DFT results

| Formula | Case | Theory | Remark | Result |
|---|---|---|---|---|
| substitutional C on the As site at the Pd(001)/GaAs(001) interface | 1.56×10¹⁴ per cm² | DFT-HSE06 | a coarse k-mesh; an idealized interface; the same calculation in r2SCAN failed its lab check on Si and Ge | n-type SBH modulation by the interfacial dopant, relative to the undoped contact 0.19 eV |
| Ni2Si(100) [Pnma] deposited on Ca2ZnN2(001) [I4/mmm] | - | r²SCAN+rVV10 | this method failed a lab check: work of separation | work per unit area to separate the interface into two free surfaces 2.16 J m-2 |